Calculated properties

La3Al in Pm-3m, compare: structure by PBEsol against the same structure relaxed again → PBEsol energy relative to the lower-energy structure in its trial report 16 meV atom⁻¹
hexagonal BaPd in P6_3/mmc, compare: structure by PBEsol against the same structure relaxed again → PBEsol energy relative to the lower-energy structure in its trial report 69 meV atom⁻¹
rhombohedral AsHfNi in R3m, compare: structure by PBEsol against the same structure relaxed again → PBEsol energy relative to the lower-energy structure in its trial report 70 meV atom⁻¹
B2 GaNi, compare: structure by PBEsol against the same structure relaxed again → PBEsol energy relative to the lower-energy structure in its trial report 17 meV atom⁻¹
tetragonal Al2Y in I4_1/amd, compare: structure by PBEsol against the same structure relaxed again → PBEsol energy relative to the lower-energy structure in its trial report 153 meV atom⁻¹
orthorhombic LaRuSi2 in Cmcm, compare: structure by PBEsol against the same structure relaxed again → PBEsol energy relative to the lower-energy structure in its trial report 12 meV atom⁻¹